DFT results

At the r2SCAN+rVV10 level, an N atom (in C8H21N2Si; bonded to 2 C and Si) of reacted SiH2(NEt2)2 (split into C8H21N2Si (on N and Si) and H (on Si)) on clean β-Si3N4(0001) slab (coverage 0.67 per nm²) (remark: the surface is metastable, as it has a lower form; other products may be lower) shows a minimum N–C bond length of 1.43 angstrom, a maximum bond distance r_max(N–C) of 1.47 angstrom, a r(N-Si) of 1.72 angstrom and a vertical distance above the highest heavy atom of the adsorbate-free surface of 2.4 angstrom.